Q: What does HSE06 hybrid DFT give for a (10-10) slab of yttrium cobalt germanide (Y2Co3Ge) (P63/mmc) (4.5 Å film)?
A: The D(E) averaged from about 0.2 eV below to about 0.2 eV above EF is 0.367 states/eV per atom and the largest local spin magnetic moment μ_spin is 1.937 μ_B.

Task: estimate the r2SCAN meta-GGA result for a (110)-oriented intermetallic Mg3Au2In surface (Pmc21) (4.0 Å film) (remark: doubtful).
Answer: D(E) averaged from about 0.2 eV below to about 0.2 eV above EF 0.464 states/eV per atom

Task: estimate the MS-PBEl result for a (110)-oriented intermetallic WFePt2 surface (P4/mmm) (7.7 Å film).
Answer: D(E) averaged from about 0.2 eV below to about 0.2 eV above EF 0.705 states/eV per atom, near-EF spin polarization -18.18 % and largest local spin magnetic moment μ_spin 3.248 μ_B

Task: estimate the HSE06 hybrid DFT result for a (10-10)-oriented intermetallic Mg2Ni3In surface (P63/mmc) (8.8 Å film).
Answer: D(E) averaged from about 0.2 eV below to about 0.2 eV above EF 0.384 states/eV per atom

Task: estimate the r²SCAN+rVV10 result for a two-dimensional crystal of silver technetium bromide (Ag2TcBr6) (R-3) (2 layers).
Answer: D(E) averaged from about 0.2 eV below to about 0.2 eV above EF 1.115 states/eV per atom

Task: estimate the DFT (PBEsol) result for a (100)-oriented intermetallic ScPd2Cu surface (I4/mmm) (6.0 Å film) (remark: doubtful).
Answer: D(E) averaged from about 0.2 eV below to about 0.2 eV above EF 0.452 states/eV per atom

Task: estimate the DFT (PBEsol) result for Ti2GeN (R-3m).
Answer: D(E) averaged from about 0.2 eV below to about 0.2 eV above EF 0.620 states/eV per atom, average electron speed at the Fermi level 4.107 10⁵ m/s, Hill shear modulus 54.18 GPa, polycrystalline Young's modulus (Hill) 147.2 GPa, C11 251.5 GPa and C12 138.7 GPa

Task: estimate the EV93 result for a (110)-oriented TiNb2CN2 surface (I4/mmm) (4.3 Å film) (remark: doubtful).
Answer: D(E) averaged from about 0.2 eV below to about 0.2 eV above EF 0.535 states/eV per atom

Task: estimate the r²SCAN+D3(BJ)-ATM result for scandium gallium oxide (Sc3GaO) (Cmcm).
Answer: D(E) averaged from about 0.2 eV below to about 0.2 eV above EF 0.655 states/eV per atom

Q: What does HSE06 hybrid DFT give for intermetallic Fe2PtPd (P4/mmm)?
A: The D(E) averaged from about 0.2 eV below to about 0.2 eV above EF is 0.392 states/eV per atom, the near-EF spin polarization is -48.87 % and the largest local spin magnetic moment μ_spin is 3.442 μ_B.

Q: What does HSE06 hybrid DFT give for a (110) film of Sc3Pd2Zn (about 9 Å thick)?
A: The D(E) averaged from about 0.2 eV below to about 0.2 eV above EF is 0.570 states/eV per atom.

Q: What does r²SCAN+D3(BJ)-ATM+SOC give for a (110)-oriented intermetallic WPt4 surface (I4/m) (8.8 Å film)?
A: The D(E) averaged from about 0.2 eV below to about 0.2 eV above EF is 0.815 states/eV per atom.

Q: What does HSE06 hybrid DFT give for the (11-20) surface of RuCoCu2Al6 (P3m1) (8.2 Å film)?
A: The D(E) averaged from about 0.2 eV below to about 0.2 eV above EF is 0.330 states/eV per atom.

Q: What does vdW-DF3-opt1 give for a (110) slab of hafnium zirconium titanium nitride (Hf2Zr2TiN5) (I4mm) (9.0 Å film)?
A: The D(E) averaged from about 0.2 eV below to about 0.2 eV above EF is 0.469 states/eV per atom.

Task: estimate the DFT (PBEsol) result for a (110) slab of cobalt silicide (Co2Si) (Pnma) (4.4 Å film).
Answer: D(E) averaged from about 0.2 eV below to about 0.2 eV above EF 1.280 states/eV per atom, near-EF spin polarization -48.90 % and largest local spin magnetic moment μ_spin 1.203 μ_B

Q: What does r2SCAN meta-GGA give for a (010)-oriented PtSeTe surface (P21/m) (9.8 Å film) (remark: doubtful)?
A: The D(E) averaged from about 0.2 eV below to about 0.2 eV above EF is 0.347 states/eV per atom.

Q: What does r²SCAN+D3(BJ)+SOC give for the (110) surface of Zr2Ta2Rh (I4/mmm) (9.4 Å film)?
A: The D(E) averaged from about 0.2 eV below to about 0.2 eV above EF is 0.824 states/eV per atom.

Q: What does r2SCAN meta-GGA give for a (10-10) slab of lanthanum aluminum antimonide (La6AlSb2) (P-62m) (7.3 Å film)?
A: The D(E) averaged from about 0.2 eV below to about 0.2 eV above EF is 1.680 states/eV per atom.

Q: What does r2SCAN meta-GGA give for a (001)-oriented intermetallic Ca4Mg surface (I4/m) (10.0 Å film)?
A: The D(E) averaged from about 0.2 eV below to about 0.2 eV above EF is 1.104 states/eV per atom.

Task: estimate the DFT-LDA result for a (11-20)-oriented Ti4SiC2As surface (P-6m2) (6.2 Å film).
Answer: D(E) averaged from about 0.2 eV below to about 0.2 eV above EF 0.585 states/eV per atom

Q: What does optB88-vdW give for a (010)-oriented Ni3AsS surface (Pmc21) (12.9 Å film)?
A: The D(E) averaged from about 0.2 eV below to about 0.2 eV above EF is 0.742 states/eV per atom.

Q: What does BEEF-vdW give for the (100) surface of CaCu2P2 (P4/nmm) (7.9 Å film)?
A: The D(E) averaged from about 0.2 eV below to about 0.2 eV above EF is 0.494 states/eV per atom.

Q: What does r²SCAN+rVV10 give for the (11-20) surface of Nb4NiInC2 (P-6m2) (7.8 Å film)?
A: The D(E) averaged from about 0.2 eV below to about 0.2 eV above EF is 0.510 states/eV per atom.

Task: estimate the HISS result for a (0001)-oriented intermetallic Nb3W surface (R-3m) (3.7 Å film).
Answer: D(E) averaged from about 0.2 eV below to about 0.2 eV above EF 0.733 states/eV per atom

Task: estimate the BEEF-vdW result for a (10-11)-oriented intermetallic AgIn12Bi6 surface (R-3) (16.2 Å film).
Answer: D(E) averaged from about 0.2 eV below to about 0.2 eV above EF 0.465 states/eV per atom

Q: What does HSE06 hybrid DFT give for PdAg4Zn5 (P4/mmm)?
A: The D(E) averaged from about 0.2 eV below to about 0.2 eV above EF is 0.237 states/eV per atom.

Task: estimate the r2SCAN meta-GGA result for a (010) film of FeCoSi (about 7 Å thick, with Rh for the outermost Co) (remark: doubtful).
Answer: D(E) averaged from about 0.2 eV below to about 0.2 eV above EF 0.421 states/eV per atom, near-EF spin polarization -37.33 % and largest local spin magnetic moment μ_spin 2.980 μ_B

Q: What does HSE06 hybrid DFT give for a (111)-oriented intermetallic UIr3 surface (Pm-3m) (4.6 Å film)?
A: The D(E) averaged from about 0.2 eV below to about 0.2 eV above EF is 1.064 states/eV per atom.

Task: estimate the WC result for a (010)-oriented intermetallic FeCo5Al6 surface (Cmmm) (6.0 Å film).
Answer: D(E) averaged from about 0.2 eV below to about 0.2 eV above EF 1.002 states/eV per atom, near-EF spin polarization -47.43 % and largest local spin magnetic moment μ_spin 1.801 μ_B

Q: What does SOGGA give for a (110)-oriented intermetallic FeCoNi4 surface (Pmm2) (4.0 Å film)?
A: The D(E) averaged from about 0.2 eV below to about 0.2 eV above EF is 1.299 states/eV per atom and the largest local spin magnetic moment μ_spin is 2.914 μ_B.

Task: estimate the DFT-LDA result for the (10-10) surface of SrMgAu2Ga2 (P-3m1) (11.6 Å film) (remark: doubtful).
Answer: D(E) averaged from about 0.2 eV below to about 0.2 eV above EF 0.491 states/eV per atom

Q: What does r2SCAN meta-GGA give for a (001)-oriented intermetallic Au2CuSn4 surface (C2/m) (11.7 Å film)?
A: The D(E) averaged from about 0.2 eV below to about 0.2 eV above EF is 0.369 states/eV per atom.